{"formula": "Ta5N6", "sg": "P63/mcm", "case": "In migration by the interstitial mechanism", "xc": "PBEsol on r2SCAN geometries", "remark": "not checked against measurements", "ΔE (true interstitial − most stable form, on a host atom's site) [eV]": 0.00}